Calculated properties

* Fe3B2 (Cmmm): r²SCAN mean atomic volume 9 Å3/atom
* Mo3Be2B2 (Immm): r²SCAN mean atomic volume 10 Å3/atom
* wurtzite-stannite Cu2HgSiS4: r²SCAN mean atomic volume 19 Å3/atom
* Rb3Sn4 (Immm): r²SCAN mean atomic volume 43 Å3/atom